A B atom occupying a Si lattice site next to a vacancy on the O sublattice in alpha-quartz silica (charge +1, C1 symmetry, local vibrational mode: the 2nd highest of 4) was studied in RPBE at r2SCAN's lattice (remark: its lab check passed, but had no case like this), where its harmonic vibrational wavenumber equals 1289 cm^-1.
The band of the bend of OH bonded to Si (3 modes per cell) at the reacting site before the step O-H* + HfCl4 → O-HfCl3* + HCl on 2×1-reconstructed (100) face of silicon with each row consisting of identically oriented OH–Si–Si–H dimers (cell area 1.2 nm²) was studied in r2SCAN+rVV10, where its harmonic freq. (intensity-weighted avg.) equals 900 cm^-1 and its harmonic wavenumber with deuterium substituted for hydrogen equals 658 cm^-1.